First-principles data

* AuSr8P5 (No. 82): r2SCAN+rVV10 mean Bader basin volume V_Bader of Sr 20.0 Å3, mean Bader basin volume V_Bader of Au 39.3 Å3, mean Bader basin volume V_Bader of P 39.6 Å3
* Zn11Co2 (No. 217): DFT-r2SCAN ΔE_f -0.1 eV/atom
* AuLaBaS3 (No. 63): r2SCAN+rVV10 effective mass of electrons 1.10 m_0
* C10H8MnO6 (No. 15): r2SCAN+rVV10 electron effective mass m_n* (density of states) 8.3 m_0, electron effective density of states (Nc) at 300 K 6e+20 cm^-3, energy of the next same-spin conduction band above the lowest conduction band 0.02 eV, valence-band density-of-states effective mass 16 m_0, valence band effective density of states N_v at 300 K 1.6e+21 cm^-3, energy separation to the next valence band of the same spin 0.20 eV
* TlGdI4 (P-1): r2SCAN+rVV10 Curie–Weiss θ 1.8 K
* Bi4Pt2Ba3 (No. 12): r2SCAN+rVV10 unscreened Drude plasma energy 1.54 eV, minimum unscreened plasma energy over polarizations 0.97 eV, lowest-energy plasmon 10.63 eV, solar absorptance of an opaque sample 54 %, daylight transmittance of a 10 nm film 29 %, energy width ΔE of the hyperbolic window 0.00 eV
* C30H32N2 (No. 2): r2SCAN+rVV10 hole effective mass at 14° from the a axis 4.4 m_0, hole effective mass at 14° from the b axis 15 m_0
* Na2PbB2O6 (No. 148): DFT-r2SCAN Pb 6s orbital occupancy per atom 0.9, mean energy of the filled lead 6s states measured from the valence band edge -7.48 eV, Pb 6p orbital occupancy per atom 0.9, mean energy of the filled lead 6p states measured from the valence band edge -4.31 eV, B 2p orbital occupancy per atom 1.0, mean energy of the filled boron 2p states measured from the valence band edge -4.07 eV